Calculations on a surface Re atom (bonded to 9 Re; level with the surface's top heavy atom; one of 16 alike) of bare Re(0001) with r2SCAN+rVV10 yield a d_min(Re–Re) of 2.63 Å and a length of the longest rhenium–rhenium bond of 2.75 Å.